* amorphous Ga-Zn oxide (Ga:Zn = 5:1), O atom (bonded to 3 Ga; 2.91 Å from the defect) at an O vacancy (charge 0; the missing O was bonded to 2 Ga and 1 Zn; nearest metals Ga at 1.6 Å, Ga at 1.8 Å, Zn at 2.5 Å, Ga at 3.0 Å and Ga at 3.3 Å): LAK on r²SCAN geometries (remark: such values missed their lab check; a learned potential made the glass) C_Q (e²qQ/h) of ¹⁷O 4.71 MHz
* amorphous InGaZnO$_4$ generated with a cooling rate of 3 K/ps, O atom (bonded to 1 In and 2 Ga; 2.78 Å from the defect) at an O vacancy holding one H (charge -1; as H on metal; the missing O was bonded to 1 Ga and 2 Zn; nearest metals Ga at 1.8 Å, Zn at 2.0 Å, Zn at 2.7 Å, Ga at 3.0 Å and Ga at 3.3 Å): DFT (r2SCAN) (remark: such values missed their lab check; a learned potential made the glass; metals trap two of the electrons, and in HSE06 such forms are almost never as stable as charge +1; includes a lasting rearrangement of the glass) C_Q (e²qQ/h) of ¹⁷O 4.55 MHz, electric-field-gradient (EFG) asymmetry η 0.14
* amorphous In-Ga-O with In:Ga = 3:1, O atom (bonded to 4 In; 2.39 Å from the defect) at interstitial H (charge -1; as H on metal; nearest metals Ga at 1.7 Å, In at 1.7 Å, Ga at 2.6 Å, In at 2.9 Å and In at 3.4 Å): LAK on r²SCAN geometries (remark: such values missed their lab check; a learned potential made the glass; usually not the lowest form at this charge; includes a lasting rearrangement of the glass) C_Q (e²qQ/h) of ¹⁷O -2.05 MHz
* amorphous InGaZnO_x (In/Ga/Zn molar ratio 5/1/3), O atom (bonded to 4 In at 2.14 to 2.45 Å), defect-free, melt-quenched sample 4: LAK on r²SCAN geometries (remark: such values missed their lab check; a learned potential made the glass; the sign means little, as η is near 1) C_Q (e²qQ/h) of ¹⁷O -2.25 MHz
* amorphous InGaZnO_x (In/Ga/Zn molar ratio 3/2/1), O atom (neighbours Ga at 1.83 Å (which has 4 O), In at 2.18 Å (5 O), In at 2.21 Å (5 O); 2.43 Å from the defect) at interstitial H (charge -1; as H on metal; nearest metals Ga at 1.6 Å, In at 2.5 Å, In at 2.7 Å, Ga at 3.2 Å and Ga at 3.3 Å): HSE06 on r²SCAN geometries (remark: such values missed their lab check; a learned potential made the glass; usually not the lowest form at this charge; includes a lasting rearrangement of the glass) C_Q (e²qQ/h) of ¹⁷O 7.07 MHz, electric-field-gradient (EFG) asymmetry η 0.27
* amorphous In-Zn-O with In:Zn = 1:3, O atom (bonded to 4 Zn at 1.98 to 2.01 Å), defect-free, melt-quenched sample 2: LAK on r²SCAN geometries (remark: such values missed their lab check; a learned potential made the glass) C_Q (e²qQ/h) of ¹⁷O 1.79 MHz
* amorphous In-Zn-O with In:Zn = 1:1, O atom (bonded to 2 In and 2 Zn; 3.76 Å from the defect) at an O vacancy (charge 0; the missing O was bonded to 1 In and 3 Zn; nearest metals In at 1.5 Å, Zn at 1.7 Å, Zn at 2.4 Å, Zn at 2.4 Å and In at 3.4 Å): LAK on r²SCAN geometries (remark: such values missed their lab check; a learned potential made the glass) C_Q (e²qQ/h) of ¹⁷O 3.14 MHz
* amorphous InGaZnO_x (In/Ga/Zn molar ratio 2/1/1), O atom (bonded to 3 In and 1 Ga at 1.96 to 2.19 Å), defect-free, melt-quenched sample 2: DFT (r2SCAN) (remark: such values missed their lab check; a learned potential made the glass; the sign means little, as η is near 1) C_Q (e²qQ/h) of ¹⁷O 2.32 MHz, electric-field-gradient (EFG) asymmetry η 0.95
* amorphous In-Ga-O with In:Ga = 1:1, O atom (bonded to 1 In and 2 Ga; 3.31 Å from the defect) at an O vacancy (charge +2; the missing O was bonded to 1 In and 2 Ga; nearest metals Ga at 1.7 Å, Ga at 1.8 Å, In at 2.1 Å, Ga at 3.0 Å and Ga at 3.2 Å): LAK on r²SCAN geometries (remark: such values missed their lab check; a learned potential made the glass) C_Q (e²qQ/h) of ¹⁷O 5.20 MHz
* amorphous-phase Ga$_2$O$_3$, O atom (bonded to 3 Ga at 1.82 to 1.85 Å), defect-free, melt-quenched sample 3: DFT (r2SCAN) (remark: such values missed their lab check; a learned potential made the glass) C_Q (e²qQ/h) of ¹⁷O 5.51 MHz, electric-field-gradient (EFG) asymmetry η 0.27
* amorphous InGaZnO_x (In/Ga/Zn molar ratio 10/1/1), O atom (bonded to 3 In and 1 Zn; 3.34 Å from the defect) at an O vacancy (charge 0; the missing O was bonded to 4 In; nearest metals In at 1.9 Å, In at 2.1 Å, In at 2.3 Å, In at 2.3 Å and In at 3.4 Å): LAK on r²SCAN geometries (remark: such values missed their lab check; a learned potential made the glass) C_Q (e²qQ/h) of ¹⁷O 2.19 MHz
* amorphous InGaZnO_x (In/Ga/Zn molar ratio 3/1/2), O atom (bonded to 3 In and 1 Ga; 3.73 Å from the defect) at interstitial H (charge -1; as H on metal; nearest metals Ga at 1.6 Å, In at 2.2 Å, Zn at 3.2 Å, Zn at 3.3 Å and Zn at 3.3 Å): DFT (r2SCAN) (remark: such values missed their lab check; a learned potential made the glass; usually not the lowest form at this charge) C_Q (e²qQ/h) of ¹⁷O 3.62 MHz, electric-field-gradient (EFG) asymmetry η 0.43
* amorphous In-Ga-O with In:Ga = 1:2, O atom (bonded to 2 In and 1 Ga at 1.81 to 2.20 Å), defect-free, melt-quenched sample 1: DFT (r2SCAN) (remark: such values missed their lab check; a learned potential made the glass) C_Q (e²qQ/h) of ¹⁷O 6.50 MHz, electric-field-gradient (EFG) asymmetry η 0.57
* amorphous In-Ga-Zn oxide (In:Ga:Zn = 1:2:1), O atom (bonded to 4 Zn at 1.88 to 2.33 Å), defect-free, quenched sample 3: r²SCAN with semicore states (remark: such values missed their lab check; a learned potential made the glass) C_Q (e²qQ/h) of ¹⁷O 2.45 MHz
* amorphous InGaZnO_x (In/Ga/Zn molar ratio 3/1/1), O atom (bonded to 2 In and 2 Zn; 3.83 Å from the defect) at interstitial H (charge -1; as H on metal; nearest metals Ga at 1.7 Å, In at 1.8 Å, Zn at 2.7 Å, In at 3.2 Å and In at 3.3 Å): LAK on r²SCAN geometries (remark: such values missed their lab check; a learned potential made the glass; usually not the lowest form at this charge) C_Q (e²qQ/h) of ¹⁷O 3.98 MHz
* amorphous In-Ga-Zn oxide (In:Ga:Zn = 1:3:2), O atom (bonded to 2 Ga and 1 Zn; 3.58 Å from the defect) at interstitial H (charge -1; as a hydroxyl; nearest metals Ga at 2.4 Å, Zn at 2.5 Å, Zn at 2.5 Å, Zn at 2.7 Å and Ga at 2.7 Å): HSE06 on r²SCAN geometries (remark: such values missed their lab check; a learned potential made the glass; metals trap two of the electrons, and in HSE06 such forms are almost never as stable as charge +1; includes a lasting rearrangement of the glass) C_Q (e²qQ/h) of ¹⁷O 5.22 MHz
* amorphous In-Zn oxide (In:Zn = 2:1), O atom (bonded to 3 In and 1 Zn at 1.91 to 2.21 Å), defect-free, quenched sample 2: LAK on r²SCAN geometries (remark: such values missed their lab check; a learned potential made the glass) C_Q (e²qQ/h) of ¹⁷O 3.06 MHz
* amorphous Ga-Zn oxide (Ga:Zn = 2:1), O atom (bonded to 2 Ga and 1 Zn; 3.16 Å from the defect) at an O vacancy holding two H (charge +2; as one H on metal and a hydroxyl; the missing O was bonded to 3 Ga; nearest metals Ga at 1.6 Å, Ga at 2.0 Å, Ga at 2.7 Å, Ga at 3.4 Å and Ga at 3.4 Å): DFT (r2SCAN) (remark: such values missed their lab check; a learned potential made the glass; includes a lasting rearrangement of the glass) C_Q (e²qQ/h) of ¹⁷O -5.75 MHz, electric-field-gradient (EFG) asymmetry η 0.76
* amorphous-phase In$_2$O$_3$, O atom (bonded to 3 In; 3.19 Å from the defect) at an O vacancy holding two H (charge 0; as two H on metals; the missing O was bonded to 4 In; nearest metals In at 2.1 Å, In at 2.4 Å, In at 2.7 Å, In at 2.8 Å and In at 3.5 Å): HSE06 on r²SCAN geometries (remark: such values missed their lab check; a learned potential made the glass; includes a lasting rearrangement of the glass) C_Q (e²qQ/h) of ¹⁷O 5.10 MHz
* amorphous InGaZnO_x (In/Ga/Zn molar ratio 2/2/1), O atom (of a hydroxyl; neighbours In at 2.14 Å (which has 6 O), In at 2.15 Å (5 O); H at 0.963 Å; 0.96 Å from the defect) at interstitial H (charge -1; as a hydroxyl; nearest metals In at 2.6 Å, In at 2.6 Å, In at 2.8 Å, Zn at 3.1 Å and In at 3.2 Å): DFT (r2SCAN) (remark: such values missed their lab check; a learned potential made the glass; metals trap two of the electrons, and in HSE06 such forms are almost never as stable as charge +1; includes a lasting rearrangement of the glass) C_Q (e²qQ/h) of ¹⁷O -7.24 MHz, electric-field-gradient (EFG) asymmetry η 0.51
* amorphous InGaZnO_x (In/Ga/Zn molar ratio 4/2/3), O atom (bonded to 1 In, 2 Ga and 1 Zn; 2.91 Å from the defect) at interstitial H (charge +1; as a hydroxyl; nearest metals Ga at 2.4 Å, Zn at 2.5 Å, In at 2.5 Å, Zn at 2.7 Å and In at 2.7 Å): DFT (r2SCAN) (remark: such values missed their lab check; a learned potential made the glass; the sign means little, as η is near 1) C_Q (e²qQ/h) of ¹⁷O 2.36 MHz, electric-field-gradient (EFG) asymmetry η 0.94
* amorphous In-Zn-O with In:Zn = 1:2, O atom (bonded to 1 In and 2 Zn at 1.91 to 2.07 Å), defect-free, melt-quenched sample 1: HSE06 on r²SCAN geometries (remark: such values missed their lab check; a learned potential made the glass) C_Q (e²qQ/h) of ¹⁷O 3.90 MHz
* amorphous Ga-Zn oxide (Ga:Zn = 1:2), O atom (bonded to 1 Ga and 2 Zn; to 1 Ga and 3 Zn without the defect; 3.16 Å from the defect) at interstitial H (charge -1; as a hydroxyl; nearest metals Ga at 2.3 Å, Zn at 2.3 Å, Zn at 2.4 Å, Zn at 2.6 Å and Zn at 2.7 Å): LAK on r²SCAN geometries (remark: such values missed their lab check; a learned potential made the glass; metals trap two of the electrons, and in HSE06 such forms are almost never as stable as charge +1; includes a lasting rearrangement of the glass) C_Q (e²qQ/h) of ¹⁷O 5.05 MHz
* amorphous InGaZnO_x (In/Ga/Zn molar ratio 1/1/2), O atom (bonded to 2 Ga and 2 Zn at 1.87 to 2.07 Å), defect-free, melt-quenched sample 6: r²SCAN with semicore states (remark: such values missed their lab check; a learned potential made the glass) C_Q (e²qQ/h) of ¹⁷O -3.50 MHz